Calculated properties

NiAgIn2 (#10) by PBEsol → density of states within about 0.4 eV of the Fermi level 0.385 states/eV per atom
NbTi2Si2Ge (#10), +4.5% equibiaxial strain in (001) by r2SCAN → longest distance from Si to its first shell of neighbours 3.187 Å, strain normal to the (001) plane -3.659 %